Computed values

| compound | symmetry | system | theory | remark | formation energy [eV] |
|---|---|---|---|---|---|
| SnZnCu<sub>2</sub>Se<sub>2</sub>Te<sub>2</sub> | Fmm2 | Zn<sub>Cu</sub><sup>×</sup>, 32-atom supercell, elemental reference states | PET-OMat-S (machine-learned potential) | - | -0.41 |
| ordered W<sub>0.6</sub>Mo<sub>0.4</sub>S<sub>2</sub> | - | V<sub>S</sub><sup>×</sup> (site 4 of 5) in a sheet, 30-atom supercell, elemental reference states | BLYP | doubtful: it includes the strain energy of another functional's geometry | 2.17 |
| WNb<sub>3</sub>SeTe<sub>7</sub> | Cm | Te<sub>i</sub><sup>×</sup>, 36-atom supercell, elemental reference states | rVV10 | - | 2.25 |
| Ca2RuPt3Si4 | P-4m2 | neutral Ca-on-Si antisite (site 2 of 3), 40-atom cell, from the pure elements | r2SCAN | - | 0.69 |
| CoCs<sub>2</sub>S<sub>2</sub>F | P-3m1 | Co<sub>i</sub><sup>×</sup>, 24-atom supercell, elemental reference states | r²SCAN+rVV10 | doubtful: it includes the strain energy of another functional's geometry | 1.62 |
| Ni2InSn | Pmm2 | neutral Ni-on-Sn antisite (site 2 of 3), 24-atom cell, from the pure elements | HSE06 | doubtful: it includes the strain energy of another functional's geometry | 1.13 |
| GaCuPdY<sub>3</sub>Mg<sub>3</sub> | P3 | Y<sub>i</sub><sup>×</sup>, 27-atom supercell, elemental reference states | MACE-MPA-0 (machine-learned potential) | - | 3.26 |
| NbW2MoS8 | Pmm2 | neutral S vacancy (site 3 of 4), 24-atom cell, from the pure elements | rev-vdW-DF2 | - | 2.89 |
| Si8C7Ge | F-43m | neutral C vacancy (site 2 of 2), 64-atom cell, from the pure elements | r2SCAN | - | 5.17 |
| HfGaCr3Se8 | R3m, no. 160 | neutral missing Se atom (VSe) (next to 2 Cr and 1 Hf), 26-atom cell, chemical potentials of the pure elements | PBEsol | - | 2.93 |
| Ag5Al3 | Cm | neutral Ag vacancy (site 1 of 4), 32-atom cell, Ag-rich | r2SCAN | - | 0.61 |
| ordered CdSe<sub>0.75</sub>Te<sub>0.25</sub> | Amm2 | V<sub>Se</sub><sup>×</sup> (site 2 of 2), 32-atom supercell, elemental reference states | r2SCAN | - | 2.91 |
| ScPt2Zn3 | P6/mmm | neutral Zn-on-Pt antisite, 36-atom cell, from the pure elements | MS-PBEl | doubtful: it includes the strain energy of another functional's geometry | 0.83 |
| Mo<sub>10</sub>Si<sub>5</sub>P | C2 | V<sub>Mo</sub><sup>×</sup> (6-fold site), 32-atom supercell, elemental reference states | OFR2 | doubtful: it includes the strain energy of another functional's geometry | 1.08 |
| La<sub>2</sub>Mg<sub>2</sub>Sb<sub>2</sub>N | I4/mmm | La<sub>i</sub><sup>×</sup>, 35-atom supercell, elemental reference states | MS0 | doubtful: it includes the strain energy of another functional's geometry | 3.11 |
| CoRh<sub>2</sub>Mo | I4/mmm | V<sub>Mo</sub><sup>×</sup>, 32-atom supercell, elemental reference states | PET-OMat-S (machine-learned potential) | - | 2.77 |
| AlCoFe | P3m1 | Fe<sub>Co</sub><sup>×</sup> (14-fold site), 36-atom supercell, elemental reference states | HSE06 | doubtful: it includes the strain energy of another functional's geometry | 0.18 |
| SnGe<sub>10</sub>Si | P3m1 | Si<sub>Sn</sub><sup>×</sup>, 48-atom supercell, elemental reference states | rev-vdW-DF2 | doubtful: it includes the strain energy of another functional's geometry | -0.52 |
| ScSbSeTe<sub>2</sub> | C2/m | Te<sub>Se</sub><sup>×</sup> (next to 6 Sb), 30-atom supercell, elemental reference states | LDA | doubtful: it includes the strain energy of another functional's geometry | 0.44 |
| BiSO | I4/mmm | V<sub>S</sub><sup>×</sup>, 30-atom supercell, elemental reference states | r²SCAN+D3(BJ) | - | 0.76 |
| Pt<sub>2</sub>Ta<sub>2</sub>ZrSe<sub>10</sub> | P-3m1 | V<sub>Se</sub><sup>×</sup> (site 5 of 5), 45-atom supercell, elemental reference states | OFR2 | doubtful: it includes the strain energy of another functional's geometry | 1.91 |
| AlIn<sub>2</sub>PAs<sub>2</sub> | P-3m1 | P<sub>i</sub><sup>×</sup>, 24-atom supercell, elemental reference states | PBEsol | - | 0.46 |
| RhNb<sub>7</sub> | R-3m | V<sub>Nb</sub><sup>×</sup> (site 1 of 3), in the rhodium-rich limit, using a cell of 32 atoms | HSE06 | doubtful: it includes the strain energy of another functional's geometry | 3.65 |
| Mn<sub>3</sub>Se<sub>4</sub>Te<sub>2</sub> | P3m1 | Te<sub>Se</sub><sup>×</sup> (site 1 of 4), 36-atom supercell, elemental reference states | LDA | doubtful: it includes the strain energy of another functional's geometry | 0.10 |
| W3CoB3 | Cmcm | neutral B interstitial, 42-atom cell, from the pure elements | HSE06 | doubtful: it includes the strain energy of another functional's geometry | 3.75 |
| VMo<sub>3</sub>S<sub>5</sub>Se<sub>3</sub> | Pm | neutral vanadium on the Se site (site 2 of 3), 24-atom supercell, elemental reference states | r²SCAN+D3(BJ) | doubtful | 2.39 |
| PdPt<sub>8</sub>Ca<sub>2</sub>Sr | C2/m | Pt<sub>Ca</sub><sup>×</sup>, 36-atom supercell, elemental reference states | PET-MAD-S 1.6 (machine-learned potential) | - | 3.35 |
| ZrMg<sub>14</sub>Ca | P-6m2 | Ca<sub>Mg</sub><sup>×</sup> (next to 2 Ca and 10 Mg), 32-atom supercell, elemental reference states | PET-OMat-S (machine-learned potential) | - | 0.40 |
| Ga<sub>2</sub>Nb<sub>5</sub>Sb | I4/mcm | V<sub>Nb</sub><sup>×</sup> (4-fold site), 32-atom supercell, elemental reference states | PET-OMat-S (machine-learned potential) | - | 2.39 |
| V15Al | Pm-3m | neutral V vacancy (site 1 of 4), 32-atom cell, Al-rich | HSE06 | doubtful: it includes the strain energy of another functional's geometry | 2.20 |
| Ba<sub>4</sub>GeBr<sub>4</sub> | C2/m | V<sub>Ba</sub><sup>×</sup> (next to 4 Br and 2 Ge), 27-atom supercell, elemental reference states | r²SCAN+rVV10 | doubtful: it includes the strain energy of another functional's geometry | 3.11 |
| CsMg3CdAs3 | Pmm2 | neutral Cd vacancy, 32-atom cell, from the pure elements | MACE-MPA-0 (machine-learned potential) | - | 0.68 |